We ran r2SCAN+D3(BJ)-ATM on AlRbBrCl₅ (P1, no. 1) (remark: doubtful) and found that its hole conductivity effective mass (directional harmonic mean) is 6.900 m_e.
When CaFr₂H₄ (I4/mmm, no. 139) is calculated with DFT (PBEsol), the hole conductivity effective mass (directional harmonic mean) is 0.767 m_e, the modulus of rigidity (Hill average) is 10.99 GPa, the Young's modulus (Voigt–Reuss–Hill average) is 27.02 GPa, the C11 is 37.32 GPa and the C12 is 8.89 GPa.
When Ag₃C₃N₃TeS₂ (Cm, no. 8) is calculated with LAK, the hole conductivity effective mass (directional harmonic mean) is 0.695 m_e.
We ran N12 on Mg₂BaSb₂O₈ (R3̄, no. 148) and found that its hole conductivity effective mass (directional harmonic mean) is 1.842 m_e.
When Ba2ZnNAs (P21/m) is calculated with r2SCAN meta-GGA, the hole conductivity effective mass (directional harmonic mean) is 0.315 m_e.
We ran DFT-LDA on PbZn4SeTe4 (R3m) and found that its hole conductivity effective mass (directional harmonic mean) is 0.332 m_e.
We ran mBEEF on ordered Ba₃Mo₀.₅W₀.₅O₆ (R3̄, no. 148) (remark: doubtful) and found that its hole conductivity effective mass (directional harmonic mean) is 4.438 m_e.
When Bi2P2Te4IBr3 (Cm) is calculated with rVV10, the hole conductivity effective mass (directional harmonic mean) is 0.936 m_e, the modulus of rigidity (Hill average) is 10.62 GPa, the Young's modulus (Voigt–Reuss–Hill average) is 27.73 GPa, the Γ-point frequency of the computational cell's topmost phonon branch is 268.8 cm-1, the mixing enthalpy with respect to Pm BiPTe₂I₂ and Pm BiPTe₂Br₂ is 2.121 meV per atom and the VRH Poisson's ratio is 0.306.
When PbSi₅C₆ (P31m, no. 157) is calculated with DFT (PBEsol), the hole conductivity effective mass (directional harmonic mean) is 0.649 m_e, the modulus of rigidity (Hill average) is 154.9 GPa, the Young's modulus (Voigt–Reuss–Hill average) is 368.8 GPa, the C11 is 427.2 GPa and the C12 is 103.2 GPa.
We ran r2SCAN meta-GGA on GaAl₂Lu₂N₅ (R3̄m, no. 166) and found that its hole conductivity effective mass (directional harmonic mean) is 0.537 m_e.
When Ti2Sn2TeS3Se4 (P1) is calculated with optB86b-vdW (remark: doubtful), the hole conductivity effective mass (directional harmonic mean) is 0.782 m_e.
When CdCa₂SO₆ (R3̄, no. 148) is calculated with DFT (PBEsol), the hole conductivity effective mass (directional harmonic mean) is 2.429 m_e, the modulus of rigidity (Hill average) is 38.94 GPa, the Young's modulus (Voigt–Reuss–Hill average) is 106.9 GPa, the VRH Poisson's ratio is 0.373 and the longitudinal sound speed in the polycrystalline material is 6.316 km s⁻¹.